First-principles data

Formula & Space group & Case & Functional & Result \\
\hline
VPd$_7$ & I4/mmm, tetragonal & +2% [110] uniaxial strain & PET-OMAD-S (machine-learned potential) & E(ε) − E(0) 3.300 meV/atom; uniaxial stress (+ tensile, − compressive) 3.522 GPa \\
CsRbAuAs & Ama2, orthorhombic & - & DFT (r2SCAN) & average volume per atom 35.2 Å3/atom \\
SrMgAgSn2 & I-4m2 & - & HSE03 & average volume per atom 26.8 Å3/atom \\
BeMg$_3$Te$_4$ & Cm, monoclinic & - & DFT (r2SCAN) & ε$_∞$ (isotropic average) 5.436; long-wavelength refractive index n$_∞$ averaged over polarisation directions 2.332 \\
Na2Rh & Fm-3m & at 3 GPa & r²SCAN+SOC & total magnetic moment per atom 0.01 μB/atom \\
LiScIrP & F$\bar{4}$3m, cubic & - & MACE-MPA-0 (machine-learned potential) & min. optical phonon freq. at Γ (imag. as negative) 97.49 1/cm \\
Ba$_2$SnPbO$_6$ & C2/m, monoclinic & +2% [100] uniaxial strain & PBEsol+D3(BJ) & E(ε) − E(0) 3.115 meV/atom; uniaxial stress (+ tensile, − compressive) 3.255 GPa \\
AgPF4 & P4/mmm & - & hybrid DFT (HSE06) & calculated bandgap 2.85 eV \\